{"formula": "ZrAs", "sg": "Fm-3m", "xc": "GGA-PBE", "D(E) averaged from about 0.2 eV below to about 0.2 eV above EF [states/eV per atom]": 0.529, "average Fermi velocity [10⁵ m/s]": 6.994, "shear modulus (VRH average) [GPa]": 61.25, "VRH-averaged elastic modulus E [GPa]": 156.8, "stiffness matrix element C11 [GPa]": 295.2, "stiffness matrix element C12 [GPa]": 30.71}
{"formula": "TiTaO4", "sg": "P-4m2, No. 115", "xc": "GGA-PBEsol", "D(E) averaged from about 0.2 eV below to about 0.2 eV above EF [states/eV per atom]": 0.730, "spin polarization around the Fermi energy [%]": 81.68, "largest local spin magnetic moment μ_spin [μ_B]": 0.521}
{"formula": "Hf4ZrN5", "sg": "I4/mmm, No. 139", "case": "+1% biaxial strain in the (001) plane", "xc": "r²SCAN", "D(E) averaged from about 0.2 eV below to about 0.2 eV above EF [states/eV per atom]": 0.307, "E_strained − E_unstrained [meV atom⁻¹]": 4.357, "mean in-plane stress σ∥ (positive = tensile) [GPa]": 6.078}
{"formula": "Nb2RuCu", "sg": "P4/mmm, No. 123", "xc": "vdW-DF2", "D(E) averaged from about 0.2 eV below to about 0.2 eV above EF [states/eV per atom]": 0.915, "average Fermi velocity [10⁵ m/s]": 2.883}
{"formula": "maldonite (Au2Bi)", "xc": "LAK", "D(E) averaged from about 0.2 eV below to about 0.2 eV above EF [states/eV per atom]": 0.220}
{"formula": "elemental iron", "sg": "Fm-3m, No. 225", "expt.": "Fe (Im-3m): Young's modulus 210 GPa (welded); Fe (α, Im-3m): shear modulus 82 GPa (293 K)", "xc": "r²SCAN", "remark": "doubtful", "D(E) averaged from about 0.2 eV below to about 0.2 eV above EF [states/eV per atom]": 1.597, "average Fermi velocity [10⁵ m/s]": 3.784, "shear modulus (VRH average) [GPa]": 185.5, "VRH-averaged elastic modulus E [GPa]": 465.1, "stiffness matrix element C11 [GPa]": 456.2, "stiffness matrix element C12 [GPa]": 243.9}
{"formula": "cubic columbium carbide", "expt.": "shear modulus 188 GPa (B1, 300 K), Young's modulus 580 GPa, C11 620 GPa (rock salt, single crystal), C12 200 GPa (rock salt, single crystal)", "xc": "r²SCAN+rVV10", "D(E) averaged from about 0.2 eV below to about 0.2 eV above EF [states/eV per atom]": 0.360, "average Fermi velocity [10⁵ m/s]": 8.301, "shear modulus (VRH average) [GPa]": 207.1, "VRH-averaged elastic modulus E [GPa]": 509.7, "stiffness matrix element C11 [GPa]": 674.7, "stiffness matrix element C12 [GPa]": 135.7}
{"formula": "Zr3NbC4", "sg": "R-3m", "case": "-1% biaxial strain in the (0001) plane", "xc": "GGA-PBEsol", "D(E) averaged from about 0.2 eV below to about 0.2 eV above EF [states/eV per atom]": 0.268, "E_strained − E_unstrained [meV atom⁻¹]": 4.309, "mean in-plane stress σ∥ (positive = tensile) [GPa]": -5.518}
{"formula": "TiVCSi", "sg": "R3m", "case": "at 6 GPa", "xc": "GGA-PBE", "D(E) averaged from about 0.2 eV below to about 0.2 eV above EF [states/eV per atom]": 0.789, "average Fermi velocity [10⁵ m/s]": 2.824}
{"formula": "BaMnPbBi", "sg": "Imm2, No. 44", "xc": "GGA-PBE", "D(E) averaged from about 0.2 eV below to about 0.2 eV above EF [states/eV per atom]": 0.642, "spin polarization around the Fermi energy [%]": -0.46, "largest local spin magnetic moment μ_spin [μ_B]": 3.824}
{"formula": "Hg2AuBi", "sg": "F-43m, No. 216", "xc": "GGA-PBE", "D(E) averaged from about 0.2 eV below to about 0.2 eV above EF [states/eV per atom]": 0.547, "average Fermi velocity [10⁵ m/s]": 7.704}
{"formula": "Cd5ZnP2BiAs", "sg": "Amm2, No. 38", "case": "+3% biaxial strain in the (001) plane", "xc": "PBE+D4", "D(E) averaged from about 0.2 eV below to about 0.2 eV above EF [states/eV per atom]": 0.120}